Simulation summary

Crystal, Symmetry, System, Method, Remark, Result
an adlayer of CH2CHCHCH2 on Ir(100), -, 1.19 nm² cell, RPBE//rev-vdW-DF2, -, mean adsorption energy per adsorbate (negative if bound) (0.8 per nm²) -1.73 eV; mean adsorption energy per adsorbate (negative if bound) (1.7 per nm²) -1.69 eV; mean adsorption energy per adsorbate (negative if bound) (2.5 per nm²) -1.46 eV; mean adsorption energy per adsorbate (negative if bound) (3.4 per nm²) -1.31 eV
bare (111)-oriented nickel surface, -, "ordered monolayer of the sulfonic acid C12H26O3S (R-SO3H → RSO3* + ½ H2, R = dodecyl), coverage 4.81 molecules nm⁻², 1 per surface cell", rev-vdW-DF2, this kind of calculation missed its lab check; such tilts were far too large, tilt of the tails from the surface normal 30 degrees
Ru(0001) surface with a 1/4 ML p(2×2) oxygen adlayer in hcp hollow sites, -, "Cl atom (in Cl4W; bonded to W, and to Ru of the surface) of reacted WCl6 (split into Cl4W (on O and Ru) and 2 × Cl (on Ru)), adsorbed at a surface density of 0.99 × 10¹⁴ per cm²", PBEsol ΔSCF on r²SCAN+rVV10 geometries, "its lab check passed, but had no case like this; other products may be lower", "core-level Cl 2p3/2 binding energy (from the Fermi level, calibrated to one measured line) 199.17 eV"
"hydrogenated amorphous silicon carbonitride (a-SiCN:H, 21 at.% H, Si46N32C26H28 cell)", -, "one H2O molecule, at one cell's bottleneck, in a ring of 8 Si, 4 C and 4 N atoms, centred 1.68 Å from the nearest atom of the undisturbed glass, closest contact H to N 1.52 Å, at the transition state", r²SCAN+rVV10, "the glass is a bond-switching model; for the intact gas, which may also react with the glass", harmonic wavenumber of the guest with the glass held still (highest mode) 3770 cm-1; harmonic wavenumber of the guest with the glass held still (2nd highest mode) 2880 cm-1; harmonic wavenumber of the guest with the glass held still (3rd highest mode) 1540 cm-1; harmonic wavenumber of the guest with the glass held still (4th highest mode) 990 cm-1; harmonic wavenumber of the guest with the glass held still (5th highest mode) 710 cm-1; harmonic wavenumber of the guest with the glass held still (6th highest mode) 410 cm-1
zinc blende ZnSe, "F-43m, cubic", "selenium divacancy (Va_Se–Va_Se), most stable geometry for each charge state", HSE06, the pair may not be bound; not checked against measurements, transition level above valence band (+4/+2) 0.62 eV; pressure coefficient of the transition level's height above the valence band (+4/+2) -151 meV/GPa; pressure coefficient of the transition level's depth below the conduction band (+4/+2) 223 meV/GPa
OsAl, "Pm-3m, cubic", "freestanding (111) thin film (t = 1.12 nm), 13 atomic planes, both outermost planes Al, [10-1] transport at 300 K", RPBE on rescaled r²SCAN geometries, not checked against measurements, ballistic conductance per width 11.2 G₀/nm; ballistic conductance per cross-sectional area 0.765 ×10¹⁵ S/m²; ratio to the bulk's ballistic conductance per area 0.574; ratio to the bulk's conductivity (at the same constant relaxation time) 0.288
substitutional yttrium on an tantalum site in a-Ir45Ta55, -, averaged over sites, RPBE on r²SCAN geometries, not checked against measurements; a learned potential made the glass; only 2 sites gave a value, substitution energy (against bulk Y and bulk Ta) 1.77 eV
bare rutile GeO2(110), -, "ordered monolayer of the sulfonic acid C12H26O3S (R-SO3H → RSO3* + H*, R = dodecyl, H* on a surface anion), 3.74 molecules per nm², 2 per cell", rev-vdW-DF2, this kind of calculation missed its lab check; sensitive to the slab's thickness; such tilts were far too large, mean tilt of the tails from the surface normal 49 degrees